Computed values

compound, symmetry, method, enthalpy of formation [eV/atom]
trigonal CaZn₂P₂, "P-3m1, No. 164", MS2, -0.70
orthorhombic Fe₃Al₂Si₄, "Cmcm, No. 63", AM05, -0.54